Computed values

| crystal | symmetry | theory | remark | formation energy from the elements [eV per atom] |
|---|---|---|---|---|
| HgPbS | P3m1 | MS0 | - | -0.23 |
| Au4ZnGe2 | P4/mmm | DFT-PBEsol | - | 0.00 |
| MgPd3Ni2 | P-3m1 | r2SCAN+rVV10 | - | -0.19 |
| MgCuInSn | P3m1 | DFT-PBEsol | - | -0.06 |
| K3SbTe3 | R3m | MS2 | - | -0.79 |
| Ba2AuSb | Amm2 | PET-OMat-S (machine-learned potential) | - | -0.88 |
| CsBaBr3 | I4/mcm | SCAN+rVV10 | - | -2.44 |
| Ca2Al3 | Immm | SOGGA | - | -0.19 |
| Mg6La4AgAu | Fmm2 | DFT-r2SCAN | - | -0.23 |
| CaMgAu2In2 | P-3m1 | OFR2 | - | -0.53 |
| Pb3GeSe4 | P4/mmm | DFT (LDA) | doubtful: it includes the strain energy of another functional's geometry | -0.39 |
| KTlCu2Br3Cl | P1 | DFT-PBEsol | - | -0.86 |
| Hf2TiCoV4Ge4 | Amm2 | DFT-HSE06 | - | -0.42 |
| PbLa2SnO6 | R3 | DFT (LDA) | - | -2.56 |
| La2Cu2GeAl | P-6m2 | vdW-DF | doubtful: it includes the strain energy of another functional's geometry | -0.47 |
| RbK2TlCl4 | P2/m | DFT-HSE06 | - | -1.83 |